compound & symmetry & theory & result \\
\hline
Ba2Ca7 & P-62m & r2SCAN meta-GGA & main component V$_{zz}$ of the EFG tensor at Ba 7.04 ×10²¹ V/m²; electric field gradient asymmetry η at the barium nucleus 0.00; magnitude of C$_Q$(Ba) 40.2 MHz; Ba NQR frequency ν$_{NQR}$ (highest line) 20.1 MHz \\
MnSbSe$_2$Br & No. 62 & r2SCAN+rVV10 & minimum Sb–Se interatomic distance 2.61 Å; minimum Mn–Br interatomic distance 2.62 Å; minimum Mn–Se interatomic distance 2.65 Å \\